HISS run on La₃Sr₃Na₃OF₁₇ in P1, no. 1 (remark: doubtful) finished: calculated largest Eg near the Fermi energy = 5.240 eV
hybrid DFT (HSE06) run on Ga₄Pt₃Sr in P4/mmm, no. 123 finished: incompressibility = 103 GPa
r2SCAN+rVV10 run on RhIr₂Fe(100) slab in I4/mmm, no. 139, 7.6 Å film finished: net spin moment = 0.97 μB/atom
DFT (r2SCAN) run on AlGa₆Sb₇ in Cm, no. 8, neutral Ga vacancy (site 6 of 6), 42-atom cell, from the pure elements finished: E_form = 2.42 eV